At the HSE06 level, SiO2/Si(111) interface with a nearby oxygen vacancy (at a depth of 1.0 Å in amorphous SiO2 from interface 2, 2-fold coordinated by Si) (remark: one site in one model; one charge is only metastable; this method missed its lab check) shows a transition level above valence band of Si (+1/0) of -2.14 eV, a transition level below conduction band of Si (+1/0) of 3.27 eV, a transition level above valence band of amorphous SiO2 (+1/0) of 1.49 eV and a transition level below conduction band of amorphous SiO2 (+1/0) of 5.98 eV.